Q: What does r2SCAN give for cubic Ge2 In6 O9 Pt1 in Fm-3m, cubic?
A: The bulk modulus K is 140 GPa.